UB2 (space group P6/mmm), (10-11) surface, 11.0 Å film by DFT-PBEsol -> surface energy per unit area 3.0 J/m^2
InBi (space group P4/nmm), (101) surface, 13.8 Å film by SevenNet-l3i5 (machine-learned potential) -> surface energy per unit area 0.2 J/m^2
TiMnSb (space group P4/nmm, #129), (001) surface, film 6.0 angstroms in thickness by r2SCAN+rVV10 (remark: doubtful: it includes the strain energy of another functional's geometry) -> surface energy per unit area 0.8 J/m^2
Ir5ZnAl4 (space group P4/mmm), (101) surface, 11.7 Å film by GAM (remark: doubtful: it includes the strain energy of another functional's geometry) -> surface energy per unit area 3.2 J/m^2
silver(II) sulphate (space group I-4, #82), (100) surface, film 5.9 angstroms in thickness by DFT-PBEsol -> surface energy per unit area 0.1 J/m^2
BaScAuTe3 (space group Cmcm), (110) surface, 12.5 Å film by DFT (r2SCAN) (remark: doubtful: it includes the strain energy of another functional's geometry) -> surface energy per unit area 0.4 J/m^2
Ti2Pd3 (space group Cmcm, #63), (110) surface, film 17.8 angstroms in thickness by SevenNet-0 (machine-learned potential) -> surface energy per unit area 1.3 J/m^2
TaNb2W2Mo (space group Cmmm, #65), (100) surface, film 9.6 angstroms in thickness by r2SCAN+SOC (remark: doubtful: it includes the strain energy of another functional's geometry) -> surface energy per unit area 3.5 J/m^2
La4Y4Sc (space group I4/mmm), (001) surface, 5.1 Å film by hybrid DFT (HSE06) (remark: doubtful: it includes the strain energy of another functional's geometry) -> surface energy per unit area 0.8 J/m^2
Ag2SiSe3 (space group Cmc21), (100) surface, 6.0 Å film by revTPSS (remark: doubtful: it includes the strain energy of another functional's geometry) -> surface energy per unit area 0.1 J/m^2
MgGa (space group Cmcm, #63), (110) surface, film 11.0 angstroms in thickness by DFT (r2SCAN) -> surface energy per unit area 0.7 J/m^2
CaAuSb (space group P6_3mc, #186), (11-20) surface, film 4.6 angstroms in thickness by hybrid DFT (HSE06) (remark: doubtful: it includes the strain energy of another functional's geometry) -> surface energy per unit area 0.8 J/m^2